Calculated properties

With LC-ωPBE + transition-state theory with a kT/h prefactor, we obtain for a Si dangling-bond centre with three Si neighbours near the interface of SiO₂ and Si₀.₇₅Ge₀.₂₅(001) strained to Si (0.8 Å into the Si0.75Ge0.25 from interface 2, total charge 0, reaction: Si• + HCl → Si-Cl + H) (remark: one path at one site in one model; the released atom ends up bonded, not free; not checked against measurements) a log10(k_f/s⁻¹) with zero-point energy correction at 125 °C of 5.7, a log10(k_f/s⁻¹) with zero-point energy correction at 400 °C of 8.9, a log10 k_r (s⁻¹, ZPE-corrected, T = 125 °C) of -6.0 and a log10 k_r (s⁻¹, ZPE-corrected, T = 400 °C) of 1.9.

With HSE06 + transition-state theory with a kT/h prefactor, we obtain for a threefold-coordinated Ge atom with one dangling bond and three Ge neighbours, near the interface between GeO₂ and Ge(001) (1.5 Å into the Ge from interface 2, total charge 0, reaction: Ge-H → bare Ge + H on a nearby anion) (remark: one path at one site in one model; not checked against measurements) a log10(k_f/s⁻¹) with zero-point energy correction at 125 °C of 5.3 and a log10(k_f/s⁻¹) with zero-point energy correction at 400 °C of 8.6.

Calculations on a regular Al-O bond near the interface of amorphous Al2O3 on amorphous In3GaZn2O8 (2.8 Å into the amorphous Al2O3 from interface 2, total charge 0, reaction: Al-O + H2 → Al-H + H-O) with HSE06 + transition-state theory with a kT/h prefactor (remark: one path at one site in one model; not checked against measurements) yield a log10(k_f/s⁻¹) with zero-point energy correction at 125 °C of 5.4 and a log10(k_f/s⁻¹) with zero-point energy correction at 400 °C of 8.7.

Calculations on regular network O atom close to the interface of amorphous HfO₂ on amorphous InGaZn₄O₇ (4.0 Å into the amorphous InGaZn4O7 from interface 1, total charge +1, reaction: O-H → H on another O, sought towards the channel's middle) with HISS + transition-state theory with a kT/h prefactor (remark: one path at one site in one model; may include a change elsewhere in the stack; not checked against measurements) yield a log10(k_f/s⁻¹) with zero-point energy correction at 125 °C of 2.1, a log10(k_f/s⁻¹) with zero-point energy correction at 400 °C of 6.7, a log10 k_r (s⁻¹, ZPE-corrected, T = 125 °C) of -1.8 and a log10 k_r (s⁻¹, ZPE-corrected, T = 400 °C) of 4.4.

Calculations on a regular C-C bond site near the 4H-SiC/SiO₂ interface (polar (0001)/(000-1) faces, model 4) (1.1 Å into the 4H-SiC from interface 1, the Si face, (0001), of 4H-SiC against SiO2, total charge 0, reaction: C-C + HCl → C-Cl + H-C) with HISS + transition-state theory with a kT/h prefactor (remark: one path at one site in one model; more than one step, with one saddle converged; not checked against measurements) yield a log10(k_f/s⁻¹) with zero-point energy correction at 125 °C of -45.1, a log10(k_f/s⁻¹) with zero-point energy correction at 400 °C of -21.2, a log10 k_r (s⁻¹, ZPE-corrected, T = 125 °C) of 9.9 and a log10 k_r (s⁻¹, ZPE-corrected, T = 400 °C) of 11.4.

Calculations on a regular O atom near the interface of amorphous HfO2 on amorphous In3GaZn2O8 (0.7 Å into the amorphous In3GaZn2O8 from interface 2, total charge +1, reaction: O-H → H on another O, sought towards the channel's middle) with HSE06 + transition-state theory with a kT/h prefactor (remark: one path at one site in one model; not checked against measurements) yield a log10(k_f/s⁻¹) with zero-point energy correction at 125 °C of 10.8 and a log10(k_f/s⁻¹) with zero-point energy correction at 400 °C of 11.9.

Calculations on an O dangling bond (backed by one Si) near the interface of SiO2 on Si(001) (3.8 Å into the amorphous SiO2 from interface 1, total charge 0, reaction: O-H → bare O + H on a nearby anion) with HSE06 + transition-state theory with a kT/h prefactor (remark: one path at one site in one model; a route with other bond changes is lower; not checked against measurements) yield a log10(k_f/s⁻¹) with zero-point energy correction at 125 °C of -18.7 and a log10(k_f/s⁻¹) with zero-point energy correction at 400 °C of -5.6.

Calculations on a Si dangling bond (backed by one Ge, one O and one Si) near the interface of HfO2/SiO2 on Si0.75Ge0.25(001) strained to Si (0.6 Å into the Si0.75Ge0.25 from interface 1, the upper (001) face of Si0.75Ge0.25 against SiO2, total charge 0, reaction: Si-H → H in one of that atom's back bonds) with HSE06 + transition-state theory with a kT/h prefactor (remark: one path at one site in one model; this method missed its lab check) yield a log10(k_f/s⁻¹) with zero-point energy correction at 125 °C of -14.5 and a log10(k_f/s⁻¹) with zero-point energy correction at 400 °C of -3.1.